DFT results

* ScPO4 in #63: r2SCAN+U enthalpy of formation -3.20 eV atom⁻¹